Calculated properties

Crystal  Symmetry  Method  E_f [eV per atom]
cobalt nickel beryllium silicide CoNi₂Be₂Si₂  R3̄m, no. 166  DFT (PBEsol)  -0.54
La-Pd compound La₃Pd₄  R3̄, no. 148  r2SCAN meta-GGA  -0.86
Na-Pd-Tl-In compound Na₂Pd₄TlIn  P4/mmm, no. 123  r2SCAN meta-GGA  -0.33
LaBiO2Cl2  P4/nmm  r2SCAN+D4  -2.50
CaGeP₂S₆  Pc, no. 7  r2SCAN+rVV10  -0.77
copper zinc rhodium oxide CuZn₃RhO₅  P3m1, no. 156  r2SCAN meta-GGA  -1.29
Li-Mg-Pd-In compound LiMgPdIn  F4̄3m, no. 216  r2SCAN meta-GGA  -0.44
Fe-Ni-Rh compound Fe₂NiRh  I4/mmm, no. 139  r2SCAN meta-GGA  -0.11
lanthanum ruthenium silicide LaRu₂Si₂  I4/mmm, no. 139  r2SCAN meta-GGA  -0.94
Rb₂Ge₂Se₅  Cmcm, no. 63  r2SCAN+rVV10  -0.79
Rb-In-Sn compound RbIn₃Sn  I4mm, no. 107  r2SCAN meta-GGA  -0.25
yttrium iridium silicide YIr₂Si₂  I4/mmm, no. 139  DFT (PBEsol)  -1.13
lanthanum platinum silicide LaPtSi₃  I4mm, no. 107  r2SCAN meta-GGA  -0.88
calcium bromide chloride  Pnma, no. 62  r2SCAN+rVV10  -2.54
SrHgIn  P63/mmc  r2SCAN meta-GGA  -0.57
AgCu₂PSe₃S  Pmn2₁, no. 31  r2SCAN meta-GGA  -0.23